Simulation summary

an intermediate of the gas-phase ligand exchange Sc(Me-amd)Cp2 + AlH3 → ScH(Me-amd)Cp + AlH2Cp, singlet, with both the old and the new bonds; Me-amd: N,N'-dimethylacetamidinate by ωB97X-D3(BJ) => Sc–C separation for the bond that undergoes scission in the reaction 2.46 angstrom, MBO of the Sc–C bond that breaks in the reaction 0.63, Al–H separation for the bond that undergoes scission in the reaction 1.64 angstrom, MBO of the Al–H bond that breaks in the reaction 0.57, separation of the scandium and hydrogen atoms between which the reaction forms a bond 1.98 angstrom, Mayer bond order of the Sc–H bond formed in the reaction 0.39